With PET-OMat-S (machine-learned potential), we obtain for NaZn2Mg2 intermetallic (I4/mmm, no. 139) (remark: doubtful: it relaxed to a cell whose proportions differ from the given one's by over 8%) a lowest optical-branch frequency at the BZ center (negative for an imaginary mode) of 88.70 cm⁻¹.

With MACE-MPA-0 (machine-learned potential), we obtain for yttrium niobium silicide (YNbSi4) (I4/mmm, no. 139) a lowest optical-branch frequency at the BZ center (negative for an imaginary mode) of -77.09 cm⁻¹.

Calculations on barium calcium hafnium oxide (BaCaHf2O6) (I4mm, no. 107) with DFT-LDA yield a lowest optical-branch frequency at the BZ center (negative for an imaginary mode) of -140.7 cm⁻¹.

Calculations on tungsten molybdenum telluride (WMoTe4) (P-6m2, no. 187) (under 4.5 GPa) with rev-vdW-DF2 yield a lowest optical-branch frequency at the BZ center (negative for an imaginary mode) of 36.39 cm⁻¹.

Calculations on In3AsSb2 (Imm2, no. 44) (+2.25% equibiaxial strain in (001)) with PET-OMAD-S (machine-learned potential) yield a lowest optical-branch frequency at the BZ center (negative for an imaginary mode) of 40.10 cm⁻¹.

With PET-OMAD-S (machine-learned potential), we obtain for AlBAs2 (R3m, no. 160) (ε_[0001] = -1.5%, uniaxial) a lowest optical-branch frequency at the BZ center (negative for an imaginary mode) of 79.27 cm⁻¹.

With PBE+D3(BJ), we obtain for hafnium tin sulfide (HfSnS4) (P-3m1, no. 164) a lowest optical-branch frequency at the BZ center (negative for an imaginary mode) of 26.17 cm⁻¹ and a relative permittivity ε_r (electronic contribution, averaged over directions) of 8.292.

With PET-MAD-S 1.6 (machine-learned potential), we obtain for Ga2AsSb (P3m1, no. 156) (in the In2AsSb lattice) a lowest optical-branch frequency at the BZ center (negative for an imaginary mode) of 61.82 cm⁻¹.

With MACE-MPA-0 (machine-learned potential), we obtain for L12 Ag3In a lowest optical-branch frequency at the BZ center (negative for an imaginary mode) of 81.97 cm⁻¹.

With CHGNet 0.3.0 (machine-learned potential), we obtain for dhcp aluminum ((0001) plane strained biaxially by +3%, remaining dimensions unchanged) a lowest optical-branch frequency at the BZ center (negative for an imaginary mode) of -57.57 cm⁻¹.

With PET-OMat-S (machine-learned potential), we obtain for Sn2CdSeTe2 (P3m1) a lowest optical-branch frequency at the BZ center (negative for an imaginary mode) of 41.17 cm⁻¹.

Calculations on Cs3SbAsCl9 (P3m1, no. 156) with PET-OMat-S (machine-learned potential) yield a lowest optical-branch frequency at the BZ center (negative for an imaginary mode) of 21.01 cm⁻¹.

Calculations on MoAg (Cmmm) with MACE-MPA-0 (machine-learned potential) yield a lowest optical-branch frequency at the BZ center (negative for an imaginary mode) of 81.49 cm⁻¹.

Calculations on cadmium zinc sulfide (Cd3ZnS4) (P3m1, no. 156) with DFT (PBE) yield a lowest optical-branch frequency at the BZ center (negative for an imaginary mode) of 36.56 cm⁻¹.

With MACE-MPA-0 (machine-learned potential), we obtain for Sc4C3N (Pm-3m) a lowest optical-branch frequency at the BZ center (negative for an imaginary mode) of 144.5 cm⁻¹.

With CHGNet 0.3.0 (machine-learned potential), we obtain for bismuth thallium aluminum oxide (Bi2TlAlO6) (P4/mmm, no. 123) a lowest optical-branch frequency at the BZ center (negative for an imaginary mode) of -307.0 cm⁻¹.

With PET-OMat-S (machine-learned potential), we obtain for CoPt2Si6 (Immm) a lowest optical-branch frequency at the BZ center (negative for an imaginary mode) of 84.66 cm⁻¹.

With PET-OMat-S (machine-learned potential), we obtain for marcasite-type RuSb2 (Pnnm) a lowest optical-branch frequency at the BZ center (negative for an imaginary mode) of 86.59 cm⁻¹.

With DFT (PBEsol), we obtain for Hf3N4 (hafnium(IV) nitride) (I-43d, no. 220) a lowest optical-branch frequency at the BZ center (negative for an imaginary mode) of 57.35 cm⁻¹, a relative permittivity ε_r (electronic contribution, averaged over directions) of 6.532, a mean long-wavelength refractive index of 2.556 and a birefringence Δn (n_e − n_o) of 0.000.

Calculations on Co2Ni2SiGe3 (Pm, no. 6) with PET-OMat-S (machine-learned potential) yield a lowest optical-branch frequency at the BZ center (negative for an imaginary mode) of 114.9 cm⁻¹.

With PBE+U, we obtain for BaTiO2S (P4/mmm, no. 123) a lowest optical-branch frequency at the BZ center (negative for an imaginary mode) of -335.5 cm⁻¹.

Calculations on beta-LiAl (Fd-3m) (+1% biaxial strain in the (111) plane) with DFT (PBEsol) yield a lowest optical-branch frequency at the BZ center (negative for an imaginary mode) of 261.5 cm⁻¹.

Calculations on CuAlTe2 (copper aluminum ditelluride) (P3m1, no. 156) (-1% equibiaxial strain in (0001)) with DFT (PBEsol) yield a lowest optical-branch frequency at the BZ center (negative for an imaginary mode) of 33.91 cm⁻¹.

With Tersoff (force field), we obtain for GeSi2 (C2/m, no. 12) (ε_[100] = +2.4%, uniaxial) a lowest optical-branch frequency at the BZ center (negative for an imaginary mode) of 152.6 cm⁻¹.